Calculated properties

| Compound | Symmetry | Case | Functional | Result | measured |
|---|---|---|---|---|---|
| FePO4·H2O | C2/c | - | r2SCAN+U | mass density 3.19 g/cm3 | - |
| CrOF | #84 | - | r2SCAN+U | magnetic moment 1.0 μB/atom | - |
| yttrium rhodium germanide (YRhGe) | #62 | compare: elements | RPBE | GGA-RPBE atomic volume 19.40 Å3/atom; RPBE enthalpy of formation ΔH_f at 0 K -0.960 eV per atom | - |
| ordered Mg₀.₅Zn₀.₅Po | #122 | - | r²SCAN | volume 34 Å3/atom | - |
| magnesium vanadium fluoride (Mg₂VF₆) | #136 | - | r2SCAN+U | heat of formation -3.6 eV per atom | - |
| cubic perovskite EuHfO₃ | - | - | r2SCAN+rVV10 | mass density 9.11 g/cm3; E_compound − E_competing phases 65 meV atom⁻¹; cohesion energy 7.15 eV per atom | - |
| BaSrVO4 | P4/nmm | - | r2SCAN+U | calculated band gap E_g 1.0 eV | - |
| rubidium silver fluoride (RbAgF₂) | #140 | - | r²SCAN | magnetic moment 0.0 μB/atom | - |
| Na3MgVO5 | C2/m | - | r²SCAN | heat of formation -2.3 eV per atom | - |
| rock-salt scandium monoselenide | #225 | - | GGA-PBE | mass density 5.01 g/cm3; E_compound − E_competing phases 37 meV atom⁻¹; cohesion energy 4.97 eV per atom; electronic DOS g(E_F) 0.64 per eV per atom | - |
| MnFe4Se4 | P-43m | - | r²SCAN | heat of formation -0.3 eV per atom | - |
| Li6Hg2S5 | C2/m | - | r²SCAN | heat of formation -1.1 eV per atom | - |
| Rb₃Te₂S | #189 | - | r2SCAN+rVV10 | volume 42 Å3/atom | - |
| lanthanum lutetium hafnium oxide (La₅Lu₃Hf₈O₂₈) | #155 | - | r2SCANh | calculated band gap E_g 5.3 eV | - |
| MgIn2O4 | Imma | - | r²SCAN | mass density 6.02 g/cm3; E_compound − E_competing phases 33 meV atom⁻¹; cohesion energy 4.69 eV per atom | - |
| cesium hexafluoroiodate(V) | #225 | - | GGA-PBE | volume 32 Å3/atom | - |
| BaEuSi₂O₆ | #4 | - | r²SCAN | volume 15 Å3/atom | - |
| potassium calcium zirconium selenide (K₂CaZrSe₄) | #13 | - | HSE06 | calculated direct gap E_g^dir 2.37 eV | - |
| gamma-CuTi-type TiAg | - | - | r²SCAN | mass density 7.55 g/cm3; E_compound − E_competing phases -11 meV atom⁻¹; cohesion energy 3.83 eV per atom; electronic DOS g(E_F) 0.33 per eV per atom | - |
| cesium silver gold chloride (Cs₂AgAuCl₆) | #225 | - | r2SCAN+rVV10 | mass density 4.88 g/cm3; E_compound − E_competing phases 32 meV atom⁻¹; cohesion energy 2.99 eV per atom; electronic DOS g(E_F) 0.23 per eV per atom | - |
| finnemanite (Pb₅As₃O₉Cl) | - | - | HSE06 | calculated direct gap E_g^dir 3.71 eV | - |
| double perovskite bismuth iron chromium oxide | - | - | r2SCAN+U | heat of formation -1.7 eV per atom | - |
| cubic spinel ZnV₂O₄ | - | - | r²SCAN | largest site-resolved magnetic moment 1.44 μ_B; magnetization 0.00 T | ordered moment = 0.8 μB (for V) |
| SrZn₂OS₂ | #44 | - | HSE06 | magnetic moment 0.0 μB/atom | - |
| lead manganese tungstate | #225 | - | r2SCAN+U | mass density 9.36 g/cm3; E_compound − E_competing phases 44 meV atom⁻¹ | - |
| CsSc(SO₄)₂ | #164 | - | HSE06 | calculated direct gap E_g^dir 6.24 eV; mass density 2.92 g/cm3; E_compound − E_competing phases -34 meV atom⁻¹ | CsSc(SO4)2 (trigonal, anhydrous alum type, P321): density = 3.065 g/cm³ (293 K, pycnometry) |
| potassium osmium oxide (KOsO₃) | #227 | - | r²SCAN | volume 14 Å3/atom | - |
| VCr2C2 | Cmcm | compare: mixture | RPBE | DFT-RPBE band gap energy E_g 0.00 eV | - |
| MgZr₂In₅ intermetallic | #139 | - | r²SCAN | magnetic moment 0.0 μB/atom | - |
| dysprosium lutetium sulfide (DyLuS₃) | #155 | - | r2SCAN+rVV10 | mass density 5.93 g/cm3; E_compound − E_competing phases 30 meV atom⁻¹ | - |
| strontium tantalum tungsten oxide (Sr₂TaWO₆) | #87 | - | r²SCAN | volume 13 Å3/atom | - |
| lithium bismuth sulfide (LiBiS₂) | #141 | - | GGA-PBE | mass density 5.31 g/cm3; cohesion energy 3.30 eV per atom | - |